Computed values

[r2SCAN with a full core hole] amorphous Ga-Zn oxide (Ga:Zn = 2:1), O atom (neighbours Ga at 1.81 Å (which has 4 O), Zn at 1.93 Å (4 O), Zn at 1.95 Å (4 O)), defect-free, quenched sample 7, 1 eV broadening, energy scale calibrated to ZnO's measured peak (remark: such values missed their lab check; a learned potential made the glass): O K-edge XANES onset energy at σ = 0.25 Mb = 531.87 eV, centre of gravity of the oxygen K-edge X-ray absorption spectrum over 528–548 eV = 538.78 eV, O K-edge XAS peak position (1st of 2 peaks) = 536.2 eV, O K-edge XAS peak position (peak 2 of 2) = 544.6 eV
[r2SCAN with a full core hole] In-Ga-O in the amorphous phase (In:Ga at. ratio 1:5), O atom (neighbours Ga at 1.82 Å (which has 5 O), In at 2.07 Å (5 O), In at 2.08 Å (6 O)), quenched sample no. 5, free of defects, convolved with a 1 eV broadening function, energies calibrated on the observed peak of ZnO (remark: such values missed their lab check; a learned potential made the glass): O K-edge XANES onset energy at σ = 0.25 Mb = 532.18 eV, centre of gravity of the oxygen K-edge X-ray absorption spectrum over 528–548 eV = 538.76 eV, O K-edge XAS peak position (1st of 3 peaks) = 533.7 eV, O K-edge XAS peak position (peak 2 of 3) = 537.5 eV, O K-edge photoabsorption peak location (no. 3 of 3) = 539.8 eV
[LAK with a full core hole on r2SCAN geometries] amorphous In-Ga-Zn oxide (In:Ga:Zn = 10:1:1), O atom (neighbours In at 2.02 Å (which has 5 O), In at 2.08 Å (5 O), In at 2.12 Å (6 O)), defect-free, quenched sample 7, 1 eV broadening, energy scale calibrated to ZnO's measured peak (remark: such values missed their lab check; a learned potential made the glass): O K-edge XANES onset energy at σ = 0.25 Mb = 531.25 eV, centre of gravity of the oxygen K-edge X-ray absorption spectrum over 528–548 eV = 538.20 eV, O K-edge XAS peak position (1st of 2 peaks) = 533.6 eV, O K-edge XAS peak position (peak 2 of 2) = 536.4 eV
[r2SCAN with half a core hole] non-crystalline InGaZnO4 formed by cooling at 270 kelvin per picosecond, O atom (of a hydroxyl; neighbours Zn at 2.05 Å (which has 4 O), In at 2.22 Å (5 O), In at 2.25 Å (6 O); H at 0.966 Å; 0.97 Å from the defect) at interstitial H (charge +1; as a hydroxyl; nearest metals Zn at 2.5 Å, In at 2.8 Å, In at 2.8 Å, Ga at 3.0 Å and In at 3.1 Å), spectral broadening 1 eV, measured ZnO peak used as the energy calibration standard (remark: such values missed their lab check; a learned potential made the glass): O K-edge XANES onset energy at σ = 0.25 Mb = 533.75 eV, centre of gravity of the oxygen K-edge X-ray absorption spectrum over 528–548 eV = 540.07 eV, O K-edge XAS peak position (1st of 2 peaks) = 537.2 eV, O K-edge XAS peak position (peak 2 of 2) = 540.4 eV
[LAK with a full core hole on r2SCAN geometries] amorphous 1:3:2 indium-gallium-zinc oxide, O atom (of a hydroxyl; neighbours Ga at 1.91 Å (which has 5 O), Zn at 2.07 Å (5 O); H at 0.971 Å; 0.97 Å from the defect) at interstitial H (charge +1; as a hydroxyl; nearest metals Ga at 2.3 Å, Ga at 2.4 Å, Zn at 2.5 Å, Zn at 2.9 Å and Ga at 3.1 Å), spectral broadening 1 eV, measured ZnO peak used as the energy calibration standard (remark: such values missed their lab check; a learned potential made the glass; includes a lasting rearrangement of the glass): O K-edge XANES onset energy at σ = 0.25 Mb = 533.69 eV, centre of gravity of the oxygen K-edge X-ray absorption spectrum over 528–548 eV = 539.38 eV, O K-edge XAS peak position (1st of 3 peaks) = 536.1 eV, O K-edge XAS peak position (peak 2 of 3) = 540.2 eV, O K-edge photoabsorption peak location (no. 3 of 3) = 542.2 eV
[r2SCAN with half a core hole] amorphous 1:1:2 indium-gallium-zinc oxide, O atom (neighbours Ga at 1.79 Å (which has 4 O), Zn at 2.05 Å (4 O), In at 2.15 Å (5 O), Zn at 2.39 Å (4 O)), quenched sample no. 7, free of defects, convolved with a 1 eV broadening function, energies calibrated on the observed peak of ZnO (remark: such values missed their lab check; a learned potential made the glass): O K-edge XANES onset energy at σ = 0.25 Mb = 531.32 eV, centre of gravity of the oxygen K-edge X-ray absorption spectrum over 528–548 eV = 538.91 eV, O K-edge XAS peak position (1st of 3 peaks) = 532.7 eV, O K-edge XAS peak position (peak 2 of 3) = 535.6 eV, O K-edge photoabsorption peak location (no. 3 of 3) = 538.4 eV
[r2SCAN with half a core hole] amorphous 2:3:1 indium-gallium-zinc oxide, O atom (of a hydroxyl; neighbours In at 2.18 Å (which has 6 O), In at 2.35 Å (6 O), In at 2.36 Å (6 O); H at 0.974 Å; 0.97 Å from the defect) at interstitial H (charge +1; as a hydroxyl; nearest metals In at 2.7 Å, In at 2.8 Å, In at 2.9 Å, In at 2.9 Å and In at 3.0 Å), spectral broadening 1 eV, measured ZnO peak used as the energy calibration standard (remark: such values missed their lab check; a learned potential made the glass): O K-edge XANES onset energy at σ = 0.25 Mb = 533.46 eV, centre of gravity of the oxygen K-edge X-ray absorption spectrum over 528–548 eV = 539.55 eV, O K-edge XAS peak position (1st of 4 peaks) = 534.7 eV, O K-edge XAS peak position (peak 2 of 4) = 536.9 eV, O K-edge photoabsorption peak location (no. 3 of 4) = 538.9 eV, E_peak (O K-edge XAS, peak 4 of 4) = 541.6 eV
[r2SCAN with a full core hole] amorphous 1:3:6 indium-gallium-zinc oxide, O atom (of a hydroxyl; neighbours Ga at 1.89 Å (which has 4 O), Zn at 2.10 Å (5 O), Zn at 2.21 Å (4 O); H at 0.977 Å; 0.98 Å from the defect) at interstitial H (charge +1; as a hydroxyl; nearest metals Zn at 2.3 Å, Ga at 2.5 Å, Ga at 2.6 Å, Zn at 2.7 Å and Ga at 3.1 Å), spectral broadening 1 eV, measured ZnO peak used as the energy calibration standard (remark: such values missed their lab check; a learned potential made the glass): O K-edge XANES onset energy at σ = 0.25 Mb = 534.21 eV, centre of gravity of the oxygen K-edge X-ray absorption spectrum over 528–548 eV = 539.45 eV, photon energy at the only peak of the oxygen K-edge X-ray absorption spectrum = 537.3 eV
[LAK with a full core hole on r2SCAN geometries] In-Zn-O in the amorphous phase (In:Zn at. ratio 1:3), O atom (neighbours Zn at 1.89 Å (which has 4 O), In at 2.06 Å (4 O), In at 2.30 Å (6 O), Zn at 2.43 Å (5 O)), quenched sample no. 7, free of defects, convolved with a 1 eV broadening function, energies calibrated on the observed peak of ZnO (remark: such values missed their lab check; a learned potential made the glass): O K-edge XANES onset energy at σ = 0.25 Mb = 530.79 eV, centre of gravity of the oxygen K-edge X-ray absorption spectrum over 528–548 eV = 538.17 eV, O K-edge XAS peak position (1st of 4 peaks) = 533.3 eV, O K-edge XAS peak position (peak 2 of 4) = 536.6 eV, O K-edge photoabsorption peak location (no. 3 of 4) = 540.9 eV, E_peak (O K-edge XAS, peak 4 of 4) = 543.3 eV
[r2SCAN with half a core hole] In-Zn-O in the amorphous phase (In:Zn at. ratio 1:1), O atom (neighbours Zn at 1.93 Å (which has 4 O), In at 2.07 Å (6 O), In at 2.08 Å (6 O), In at 2.29 Å (6 O)), quenched sample no. 7, free of defects, convolved with a 1 eV broadening function, energies calibrated on the observed peak of ZnO (remark: such values missed their lab check; a learned potential made the glass): O K-edge XANES onset energy at σ = 0.25 Mb = 531.87 eV, centre of gravity of the oxygen K-edge X-ray absorption spectrum over 528–548 eV = 538.98 eV, O K-edge XAS peak position (1st of 3 peaks) = 533.3 eV, O K-edge XAS peak position (peak 2 of 3) = 537.6 eV, O K-edge photoabsorption peak location (no. 3 of 3) = 541.9 eV
[LAK with a full core hole on r2SCAN geometries] amorphous 3:1:1 indium-gallium-zinc oxide, O atom (neighbours In at 2.14 Å (which has 6 O), In at 2.20 Å (6 O), In at 2.20 Å (5 O), In at 2.24 Å (6 O)), quenched sample no. 6, free of defects, convolved with a 1 eV broadening function, energies calibrated on the observed peak of ZnO (remark: such values missed their lab check; a learned potential made the glass): O K-edge XANES onset energy at σ = 0.25 Mb = 531.85 eV, centre of gravity of the oxygen K-edge X-ray absorption spectrum over 528–548 eV = 537.91 eV, O K-edge XAS peak position (1st of 3 peaks) = 533.6 eV, O K-edge XAS peak position (peak 2 of 3) = 536.3 eV, O K-edge photoabsorption peak location (no. 3 of 3) = 538.6 eV
[r2SCAN with a full core hole] amorphous Ga2O3, mean spectrum of 8 random O atoms, defect-free, quenched sample 6, 1 eV broadening, energy scale calibrated to ZnO's measured peak (remark: such values missed their lab check; a learned potential made the glass): O K-edge XANES onset energy at σ = 0.25 Mb = 532.79 eV, centre of gravity of the oxygen K-edge X-ray absorption spectrum over 528–548 eV = 538.81 eV, O K-edge XAS peak position (1st of 2 peaks) = 534.8 eV, O K-edge XAS peak position (peak 2 of 2) = 537.3 eV
[LAK with a full core hole on r2SCAN geometries] In-Ga-O in the amorphous phase (In:Ga at. ratio 1:2), O atom (neighbours Ga at 1.91 Å (which has 5 O), Ga at 2.00 Å (5 O), In at 2.10 Å (5 O)), quenched sample no. 3, free of defects, convolved with a 1 eV broadening function, energies calibrated on the observed peak of ZnO (remark: such values missed their lab check; a learned potential made the glass): O K-edge XANES onset energy at σ = 0.25 Mb = 531.73 eV, centre of gravity of the oxygen K-edge X-ray absorption spectrum over 528–548 eV = 538.80 eV, O K-edge XAS peak position (1st of 5 peaks) = 533.3 eV, O K-edge XAS peak position (peak 2 of 5) = 534.9 eV, O K-edge photoabsorption peak location (no. 3 of 5) = 538.0 eV, E_peak (O K-edge XAS, peak 4 of 5) = 540.9 eV
[LAK with a full core hole on r2SCAN geometries] amorphous 2:1:3 indium-gallium-zinc oxide, mean spectrum of 56 random O atoms, pristine, broadened by 1 eV, energies aligned to the experimental peak of ZnO (remark: such values missed their lab check; a learned potential made the glass): O K-edge XANES onset energy at σ = 0.25 Mb = 531.90 eV, centre of gravity of the oxygen K-edge X-ray absorption spectrum over 528–548 eV = 538.43 eV, photon energy at the only peak of the oxygen K-edge X-ray absorption spectrum = 534.3 eV
[r2SCAN with half a core hole] Ga-Zn-O in the amorphous phase (Ga:Zn at. ratio 5:1), O atom (neighbours Ga at 1.85 Å (which has 4 O), Ga at 1.96 Å (4 O), Zn at 2.01 Å (4 O), Ga at 2.25 Å (5 O); 3.12 Å from the defect) at an O vacancy (charge +2; the missing O was bonded to 1 Ga and 2 Zn; nearest metals Ga at 2.3 Å, Zn at 2.9 Å, Ga at 2.9 Å, Zn at 2.9 Å and Ga at 3.3 Å), spectral broadening 1 eV, measured ZnO peak used as the energy calibration standard (remark: such values missed their lab check; a learned potential made the glass): O K-edge XANES onset energy at σ = 0.25 Mb = 532.88 eV, centre of gravity of the oxygen K-edge X-ray absorption spectrum over 528–548 eV = 539.34 eV, O K-edge XAS peak position (1st of 4 peaks) = 535.2 eV, O K-edge XAS peak position (peak 2 of 4) = 538.5 eV, O K-edge photoabsorption peak location (no. 3 of 4) = 541.1 eV, E_peak (O K-edge XAS, peak 4 of 4) = 544.3 eV
[r2SCAN with a full core hole] amorphous Ga-Zn oxide (Ga:Zn = 1:5), O atom (neighbours Zn at 1.91 Å (which has 4 O), Zn at 1.99 Å (4 O), Zn at 2.02 Å (5 O), Zn at 2.03 Å (4 O); 3.3 Å from the defect) at an O vacancy (charge 0; the missing O was bonded to 2 Ga and 1 Zn; nearest metals Ga at 1.3 Å, Ga at 1.5 Å, Zn at 2.6 Å, Zn at 3.1 Å and Zn at 3.1 Å), 1 eV broadening, energy scale calibrated to ZnO's measured peak (remark: such values missed their lab check; a learned potential made the glass): O K-edge XANES onset energy at σ = 0.25 Mb = 532.33 eV, centre of gravity of the oxygen K-edge X-ray absorption spectrum over 528–548 eV = 538.71 eV, O K-edge XAS peak position (1st of 2 peaks) = 535.0 eV, O K-edge XAS peak position (peak 2 of 2) = 545.8 eV
[r2SCAN with half a core hole] amorphous 5:1:6 indium-gallium-zinc oxide, O atom (of a hydroxyl; neighbours In at 2.18 Å (which has 5 O), In at 2.26 Å (6 O), In at 2.26 Å (6 O); H at 1.032 Å; 1.03 Å from the defect) at interstitial H (charge +1; as a hydroxyl; nearest metals In at 2.4 Å, Zn at 2.5 Å, In at 2.6 Å, In at 2.7 Å and In at 3.0 Å), spectral broadening 1 eV, measured ZnO peak used as the energy calibration standard (remark: such values missed their lab check; a learned potential made the glass): O K-edge XANES onset energy at σ = 0.25 Mb = 532.36 eV, centre of gravity of the oxygen K-edge X-ray absorption spectrum over 528–548 eV = 540.16 eV, O K-edge XAS peak position (1st of 3 peaks) = 533.5 eV, O K-edge XAS peak position (peak 2 of 3) = 535.7 eV, O K-edge photoabsorption peak location (no. 3 of 3) = 542.1 eV
[r2SCAN with half a core hole] amorphous In-Ga oxide (In:Ga = 3:1), O atom (neighbours In at 2.04 Å (which has 5 O), In at 2.12 Å (6 O), In at 2.21 Å (6 O)), defect-free, quenched sample 8, 1 eV broadening, energy scale calibrated to ZnO's measured peak (remark: such values missed their lab check; a learned potential made the glass): O K-edge XANES onset energy at σ = 0.25 Mb = 530.85 eV, centre of gravity of the oxygen K-edge X-ray absorption spectrum over 528–548 eV = 538.45 eV, O K-edge XAS peak position (1st of 3 peaks) = 532.8 eV, O K-edge XAS peak position (peak 2 of 3) = 537.7 eV, O K-edge photoabsorption peak location (no. 3 of 3) = 545.2 eV
[r2SCAN with half a core hole] amorphous In-Zn oxide (In:Zn = 5:1), O atom (neighbours Zn at 1.86 Å (which has 4 O), Zn at 2.01 Å (5 O), In at 2.12 Å (5 O), In at 2.27 Å (5 O); 2.72 Å from the defect) at an O vacancy (charge 0; the missing O was bonded to 2 In and 2 Zn; nearest metals In at 1.6 Å, Zn at 1.9 Å, In at 2.2 Å, Zn at 2.7 Å and In at 3.8 Å), 1 eV broadening, energy scale calibrated to ZnO's measured peak (remark: such values missed their lab check; a learned potential made the glass; it may ionize in a larger cell): O K-edge XANES onset energy at σ = 0.25 Mb = 531.60 eV, centre of gravity of the oxygen K-edge X-ray absorption spectrum over 528–548 eV = 538.76 eV, O K-edge XAS peak position (1st of 3 peaks) = 534.4 eV, O K-edge XAS peak position (peak 2 of 3) = 538.4 eV, O K-edge photoabsorption peak location (no. 3 of 3) = 541.3 eV
[LAK with a full core hole on r2SCAN geometries] Ga-Zn-O in the amorphous phase (Ga:Zn at. ratio 1:1), O atom (of a hydroxyl; neighbours Ga at 1.93 Å (which has 5 O), Zn at 2.02 Å (5 O), Zn at 2.14 Å (4 O); H at 0.983 Å; 0.98 Å from the defect) at interstitial H (charge +1; as a hydroxyl; nearest metals Zn at 2.3 Å, Ga at 2.6 Å, Ga at 2.6 Å, Zn at 2.6 Å and Zn at 2.7 Å), spectral broadening 1 eV, measured ZnO peak used as the energy calibration standard (remark: such values missed their lab check; a learned potential made the glass): O K-edge XANES onset energy at σ = 0.25 Mb = 534.11 eV, centre of gravity of the oxygen K-edge X-ray absorption spectrum over 528–548 eV = 539.95 eV, O K-edge XAS peak position (1st of 2 peaks) = 536.7 eV, O K-edge XAS peak position (peak 2 of 2) = 539.7 eV
[r2SCAN with half a core hole] a-In2O3, O atom (of a hydroxyl; neighbours In at 2.19 Å (which has 6 O), In at 2.32 Å (6 O), In at 2.43 Å (7 O); H at 0.976 Å; 0.98 Å from the defect) at interstitial H (charge +1; as a hydroxyl; nearest metals In at 2.4 Å, In at 2.7 Å, In at 2.7 Å, In at 2.8 Å and In at 2.8 Å), spectral broadening 1 eV, measured ZnO peak used as the energy calibration standard (remark: such values missed their lab check; a learned potential made the glass): O K-edge XANES onset energy at σ = 0.25 Mb = 533.06 eV, centre of gravity of the oxygen K-edge X-ray absorption spectrum over 528–548 eV = 539.76 eV, O K-edge XAS peak position (1st of 4 peaks) = 534.8 eV, O K-edge XAS peak position (peak 2 of 4) = 536.7 eV, O K-edge photoabsorption peak location (no. 3 of 4) = 539.0 eV, E_peak (O K-edge XAS, peak 4 of 4) = 545.8 eV
[r2SCAN with a full core hole] amorphous 3:2:1 indium-gallium-zinc oxide, O atom (neighbours In at 2.23 Å (which has 5 O), In at 2.24 Å (6 O), In at 2.28 Å (6 O), In at 2.33 Å (5 O)), quenched sample no. 1, free of defects, convolved with a 1 eV broadening function, energies calibrated on the observed peak of ZnO (remark: such values missed their lab check; a learned potential made the glass): O K-edge XANES onset energy at σ = 0.25 Mb = 531.00 eV, centre of gravity of the oxygen K-edge X-ray absorption spectrum over 528–548 eV = 537.75 eV, O K-edge XAS peak position (1st of 3 peaks) = 532.7 eV, O K-edge XAS peak position (peak 2 of 3) = 537.5 eV, O K-edge photoabsorption peak location (no. 3 of 3) = 544.4 eV
[r2SCAN with half a core hole] amorphous In-Ga-Zn oxide (In:Ga:Zn = 1:4:1), O atom (neighbours Ga at 1.85 Å (which has 3 O), Zn at 1.95 Å (4 O), In at 2.06 Å (6 O); 3.23 Å from the defect) at an O vacancy (charge 0; the missing O was bonded to 3 Ga; nearest metals Ga at 1.4 Å, Ga at 1.6 Å, Ga at 2.1 Å, Ga at 2.8 Å and Ga at 3.4 Å), 1 eV broadening, energy scale calibrated to ZnO's measured peak (remark: such values missed their lab check; a learned potential made the glass): O K-edge XANES onset energy at σ = 0.25 Mb = 531.52 eV, centre of gravity of the oxygen K-edge X-ray absorption spectrum over 528–548 eV = 539.10 eV, O K-edge XAS peak position (1st of 4 peaks) = 536.1 eV, O K-edge XAS peak position (peak 2 of 4) = 539.1 eV, O K-edge photoabsorption peak location (no. 3 of 4) = 540.7 eV, E_peak (O K-edge XAS, peak 4 of 4) = 544.3 eV
[r2SCAN with a full core hole] amorphous 5:1:3 indium-gallium-zinc oxide, O atom (of those within 4 Å) whose 1s level changes most at an O vacancy (charge +2) (remark: such values missed their lab check; a learned potential made the glass; some sites aren't minima in HSE06; some sites include a lasting rearrangement of the glass): O K-edge onset (σ = 0.25 Mb, 1 eV broadening, calibrated to expt. ZnO peak, avg. of 27 sites) = 531.56 eV, lowest site-resolved O K-edge NEXAFS onset (27 sites, threshold of 0.25 Mb, spectra broadened by 1 eV and calibrated to the experimental peak of ZnO) = 530.99 eV, 27-site maximum of the O K-shell photoabsorption threshold Eth (0.25 Mb crossing, 1 eV smearing, calibrated to the experimental ZnO peak position) = 532.24 eV, 1σ dispersion in the onset position of the oxygen K absorption edge over 27 sites = 0.36 eV, mean O K-edge absorption threshold energy over the 6 sites coordinated to 2 In and 2 Zn (defined at 0.25 Mb, 1 eV broadening, energy axis calibrated on the measured ZnO peak) = 531.32 eV, mean O K-edge absorption threshold energy over the 5 sites coordinated to 3 In and 1 Zn (defined at 0.25 Mb, 1 eV broadening, energy axis calibrated on the measured ZnO peak) = 531.60 eV
[r2SCAN with a full core hole] In-Ga-O in the amorphous phase (In:Ga at. ratio 2:1), O atom (neighbours Ga at 1.87 Å (which has 4 O), Ga at 1.92 Å (5 O), In at 2.10 Å (6 O); 2.48 Å from the defect) at an O vacancy (charge +2; the missing O was bonded to 1 In and 2 Ga; nearest metals Ga at 2.1 Å, In at 2.2 Å, Ga at 2.6 Å, Ga at 2.8 Å and In at 3.6 Å), spectral broadening 1 eV, measured ZnO peak used as the energy calibration standard (remark: such values missed their lab check; a learned potential made the glass; includes a lasting rearrangement of the glass): O K-edge XANES onset energy at σ = 0.25 Mb = 532.13 eV, centre of gravity of the oxygen K-edge X-ray absorption spectrum over 528–548 eV = 538.76 eV, O K-edge XAS peak position (1st of 3 peaks) = 534.2 eV, O K-edge XAS peak position (peak 2 of 3) = 538.9 eV, O K-edge photoabsorption peak location (no. 3 of 3) = 542.0 eV
[r2SCAN with half a core hole] In-Zn-O in the amorphous phase (In:Zn at. ratio 2:1), O atom (neighbours In at 2.07 Å (which has 5 O), In at 2.13 Å (5 O), In at 2.17 Å (5 O), In at 2.42 Å (6 O); 3.99 Å from the defect) at an O vacancy (charge +2; the missing O was bonded to 2 In and 1 Zn; nearest metals Zn at 1.5 Å, In at 2.1 Å, Zn at 2.7 Å, In at 2.9 Å and Zn at 3.1 Å), spectral broadening 1 eV, measured ZnO peak used as the energy calibration standard (remark: such values missed their lab check; a learned potential made the glass): O K-edge XANES onset energy at σ = 0.25 Mb = 530.98 eV, centre of gravity of the oxygen K-edge X-ray absorption spectrum over 528–548 eV = 538.50 eV, O K-edge XAS peak position (1st of 2 peaks) = 532.4 eV, O K-edge XAS peak position (peak 2 of 2) = 537.1 eV
[LAK with a full core hole on r2SCAN geometries] amorphous 2:1:2 indium-gallium-zinc oxide, O atom (neighbours Ga at 1.91 Å (which has 5 O), In at 2.13 Å (5 O), Zn at 2.17 Å (4 O), In at 2.30 Å (6 O)), quenched sample no. 7, free of defects, convolved with a 1 eV broadening function, energies calibrated on the observed peak of ZnO (remark: such values missed their lab check; a learned potential made the glass): O K-edge XANES onset energy at σ = 0.25 Mb = 531.98 eV, centre of gravity of the oxygen K-edge X-ray absorption spectrum over 528–548 eV = 538.21 eV, O K-edge XAS peak position (1st of 2 peaks) = 534.5 eV, O K-edge XAS peak position (peak 2 of 2) = 538.3 eV
[LAK with a full core hole on r2SCAN geometries] amorphous In-Ga-Zn oxide (In:Ga:Zn = 1:1:4), O atom (of those within 4 Å) whose 1s level changes most at an O vacancy (charge 0) (remark: such values missed their lab check; a learned potential made the glass; some sites may ionize in a larger cell; some sites include a lasting rearrangement of the glass): O K-edge onset (σ = 0.25 Mb, 1 eV broadening, calibrated to expt. ZnO peak, avg. of 25 sites) = 531.80 eV, lowest site-resolved O K-edge NEXAFS onset (25 sites, threshold of 0.25 Mb, spectra broadened by 1 eV and calibrated to the experimental peak of ZnO) = 531.18 eV, 25-site maximum of the O K-shell photoabsorption threshold Eth (0.25 Mb crossing, 1 eV smearing, calibrated to the experimental ZnO peak position) = 532.66 eV, 1σ dispersion in the onset position of the oxygen K absorption edge over 25 sites = 0.39 eV, mean O K-edge absorption threshold energy over the 5 sites coordinated to 1 Ga and 3 Zn (defined at 0.25 Mb, 1 eV broadening, energy axis calibrated on the measured ZnO peak) = 532.17 eV, mean O K-edge absorption threshold energy over the 3 sites coordinated to 2 In and 2 Zn (defined at 0.25 Mb, 1 eV broadening, energy axis calibrated on the measured ZnO peak) = 531.52 eV
[LAK with a full core hole on r2SCAN geometries] amorphous In-Ga oxide (In:Ga = 1:1), O atom (neighbours Ga at 1.84 Å (which has 4 O), Ga at 1.87 Å (5 O), Ga at 2.01 Å (5 O)), defect-free, quenched sample 5, 1 eV broadening, energy scale calibrated to ZnO's measured peak (remark: such values missed their lab check; a learned potential made the glass): O K-edge XANES onset energy at σ = 0.25 Mb = 532.57 eV, centre of gravity of the oxygen K-edge X-ray absorption spectrum over 528–548 eV = 538.98 eV, O K-edge XAS peak position (1st of 2 peaks) = 534.4 eV, O K-edge XAS peak position (peak 2 of 2) = 541.8 eV
[LAK with a full core hole on r2SCAN geometries] In-Zn-O in the amorphous phase (In:Zn at. ratio 1:2), O atom (neighbours Zn at 1.98 Å (which has 4 O), Zn at 2.04 Å (4 O), Zn at 2.06 Å (4 O), In at 2.17 Å (6 O)), quenched sample no. 7, free of defects, convolved with a 1 eV broadening function, energies calibrated on the observed peak of ZnO (remark: such values missed their lab check; a learned potential made the glass): O K-edge XANES onset energy at σ = 0.25 Mb = 531.83 eV, centre of gravity of the oxygen K-edge X-ray absorption spectrum over 528–548 eV = 538.24 eV, O K-edge XAS peak position (1st of 3 peaks) = 533.4 eV, O K-edge XAS peak position (peak 2 of 3) = 537.1 eV, O K-edge photoabsorption peak location (no. 3 of 3) = 544.3 eV